Computed values

oxygen vacancy with incorporated nitrogen near the interface between amorphous Al2O3 and the amorphous InGaZn4O7 beneath it, 1.9 Å into the amorphous Al2O3 from interface 1
functional: HISS
remark: one site in one model; shallow levels aren't counted; includes a wider rearrangement of the stack; a more oxidized form may be more stable
stable charge with the Fermi level at the VBM of amorphous InGaZn4O7: 5 e